Computed values

compound; system; functional; remark; net Rh growth per cycle at 100 °C [atoms/nm²]
thermal ALD of Rh on Rh(211) using Rh(acac)3 and N2H4; doses: 10 Pa for 2 s then 100 Pa for 10 s, with 5 s purges, acac: acetylacetonate; a mean-field microkinetic model on r²SCAN+rVV10//rev-vdW-DF2 (worse than guessing on published processes); "this model missed its lab check; every site acts as a step edge in the model; the model has no sink for the precursor's carbon, so any that stays limits growth; the slab's lower magnetic state isn't used; no growth of Rh, with solid C favoured; that may be false, as this functional puts deposition too far uphill; not yet steady"; 0.00